Calculated properties

At the HSE level, FrPdH<sub>2</sub> (No. 63) shows a ΔE<sub>f</sub> of -0.33 eV atom⁻¹.
At the LDA level, SrLi<sub>6</sub>F<sub>8</sub> (No. 148) (remark: doubtful: it includes the strain energy of another functional's geometry) shows a ΔE<sub>f</sub> of -3.24 eV atom⁻¹.
At the r²SCAN level, Ag<sub>2</sub>HgPbSe<sub>2</sub>Te<sub>2</sub> (No. 42) shows a ΔE<sub>f</sub> of -0.17 eV atom⁻¹.
According to SOGGA, Hf<sub>3</sub>TaO (No. 221) has a ΔE<sub>f</sub> of -1.08 eV atom⁻¹.
According to GGA-PBEsol, AgPt<sub>5</sub> (No. 12) has a ΔE<sub>f</sub> of 0.00 eV atom⁻¹.
According to rev-vdW-DF2, Ba2SrS3 (P-3m1) has a ΔE<sub>f</sub> of -2.32 eV atom⁻¹.
According to SCAN+rVV10, MgCd<sub>2</sub>S<sub>3</sub> (No. 71) has a ΔE<sub>f</sub> of -1.04 eV atom⁻¹.
At the BEEF-vdW level, Cd<sub>2</sub>SnSiAs<sub>4</sub> (No. 121) shows a ΔE<sub>f</sub> of -0.06 eV atom⁻¹.
According to LDA, Ca<sub>3</sub>Ag<sub>2</sub>Ga (No. 123) has a ΔE<sub>f</sub> of -0.39 eV atom⁻¹.
At the GGA-PBEsol level, HgZn<sub>3</sub>S<sub>3</sub>Te (No. 160) shows a ΔE<sub>f</sub> of -0.52 eV atom⁻¹.
According to PET-OMAD-S (machine-learned potential), Ti2ZrC (P63/mmc) has a ΔE<sub>f</sub> of -0.51 eV atom⁻¹.
According to r²SCAN, EuPd2Pt2Ag (Imm2) has a ΔE<sub>f</sub> of -0.55 eV atom⁻¹.
According to GGA-PBEsol, ScSb2Se2S2Br (C2/m) has a ΔE<sub>f</sub> of -0.86 eV atom⁻¹.
According to r²SCAN, YInS<sub>2</sub> (No. 166) has a ΔE<sub>f</sub> of -1.64 eV atom⁻¹.
According to rVV10, In2AlGaSSe3 (Cm) has a ΔE<sub>f</sub> of -0.61 eV atom⁻¹.
At the GGA-PBEsol level, KPt<sub>2</sub>As<sub>2</sub> (No. 139) shows a ΔE<sub>f</sub> of -0.38 eV atom⁻¹.
At the r²SCAN+SOC level, HfTiCN (I41md) shows a ΔE<sub>f</sub> of -1.52 eV atom⁻¹.
At the HSE level, NaKHgTe (No. 216) shows a ΔE<sub>f</sub> of -0.76 eV atom⁻¹.
According to HSE, manganese diantimonide (MnSb<sub>2</sub>) (No. 140) has a ΔE<sub>f</sub> of -0.01 eV atom⁻¹.
At the r²SCAN+rVV10 level, Ge<sub>2</sub>SeS (No. 8) shows a ΔE<sub>f</sub> of -0.28 eV atom⁻¹.
At the WC level, MoAgZn2 (P4/mmm) shows a ΔE<sub>f</sub> of 0.03 eV atom⁻¹.
According to GGA-PBEsol, Cu<sub>3</sub>GaS<sub>4</sub> (No. 121) has a ΔE<sub>f</sub> of -0.44 eV atom⁻¹.
According to r²SCAN, Ga<sub>4</sub>BAs<sub>3</sub>Sb<sub>2</sub> (No. 160) has a ΔE<sub>f</sub> of -0.09 eV atom⁻¹.
According to mBEEF, LaCuAu<sub>2</sub> (No. 139) has a ΔE<sub>f</sub> of -0.51 eV atom⁻¹.